Computed values

Sc2Se3 (scandium(III) selenide) [Fddd, no. 70]; DFT-HSE06; calculated direct band gap 1.48 eV; vs experimental value: band gap = 2.13 eV
F7 O1 Te1 V1 [Cm, no. 8]; r2SCAN+rVV10; formation energy -2.58 eV atom⁻¹
In2Si2O7 [C2/m]; DFT-HSE06; calculated direct band gap 4.82 eV; calculated band gap including spin-orbit coupling 4.75 eV; density ρ 5.01 g/cc; energy above the lowest-energy combination of other phases -12 meV atom⁻¹; vs experimental value: density = 5112 kg/m³
VB3 [C2/m]; DFT-r2SCAN; formation energy -0.55 eV atom⁻¹
Bi2 La5 O8 Sb1 Te1 Th3 [P4mm, no. 99]; DFT-HSE06; formation energy -2.94 eV atom⁻¹
WSi12As6 [R-3], (0001) surface; DFT-r2SCAN; surface energy σ 0.35 J m-2
Ag2 Si1 Te4 Zn1 [I-4, no. 82], temperature: 300; r2SCAN+rVV10; c-axis lattice thermal conductivity at 300 K from the Boltzmann transport equation with r2SCAN 0.95 W m⁻¹ K⁻¹
Ba3 K1 O12 Ta4 [Im-3m, no. 229]; DFT-r2SCAN; resistivity–MFP product 18.0 10⁻¹⁶ Ω m²; ρλ along the best axis 18.0 10⁻¹⁶ Ω m²; ρλ figure of merit along the least favorable axis 18.0 10⁻¹⁶ Ω m²; spin polarization P of the electric current (P < 0 for minority spin) 0.00 %
Mo1 S2 Se2 W1 [P-6m2, no. 187], carriers: electrons; PBEsol, with HSE06's band energies; μe (best axis, full e–ph matrix elements) 440 cm²/(V s); in-plane (basal) mobility of electrons in a uniaxial crystal 440 cm²/(V s); c-axis electron mobility (tetragonal, trigonal or hexagonal) 6 cm²/(V s); electron weighted mobility μw 520 cm²/(V s); electron transport relaxation time τe 77 fs; n-type Seebeck coefficient magnitude predicted by that model for 10¹⁸ carriers/cm³ 470 μV/K
Li2CoGa [I-4m2]; DFT-r2SCAN; density ρ 4.53 g/cc; energy above the lowest-energy combination of other phases 149 meV atom⁻¹; E_coh 2.77 eV atom⁻¹; density of states at the Fermi level 0.38 per eV per atom
SiB2O5 [P3121]; DFT-r2SCAN; net spin moment 0.00 μB per atom
Ag1 Cu2 Se4 V1 [P-42m, no. 111]; DFT-HSE06; calculated direct band gap 1.94 eV; calculated band gap including spin-orbit coupling 1.59 eV
C3 Sc1 W2 [P6_3/mmc, no. 194]; DFT-PBEsol; density ρ 11.68 g/cc; energy above the lowest-energy combination of other phases 7 meV atom⁻¹; density of states at the Fermi level 0.38 per eV per atom
Al2 In1 Sb3 [P3m1, no. 156], carriers: holes; PBEsol, with the gap widened to HSE06's; optical dielectric constant ε∞ with the gap opened to match HSE06 11.8; total (electronic + ionic) dielectric constant with the gap shifted to that of HSE06 13.4
Au4 Mg1 Zn3 [R-3m, no. 166]; r2SCAN, from the Fermi surface; average plasma frequency 8.48 eV
KCuThS3 [Cmcm]; DFT-r2SCAN; electronic contribution to the dielectric constant from r2SCAN 5.27